1. monoclinic HfO2 [P21/c], C on O's site next to Nb on Hf's site, charge 0, spin 1/2, on the O site with 4 Hf at a mean 2.20 Å, about C1 symmetry, nucleus: Hf with 6 O at 2.03 to 2.25 Å and 1 C at 2.37 Å, 2.37 Å from the atom with the most spin: PBEsol on HSE06 geometries (remark: hardly checked against measurements for such a metal; this charge is never the stable one; the isotropic part lacks core polarization) ¹⁷⁷Hf Fermi contact hyperfine interaction 57.4 MHz, ¹⁷⁷Hf anisotropic hyperfine parameter b (A∥ = a + 2b) 11.2 MHz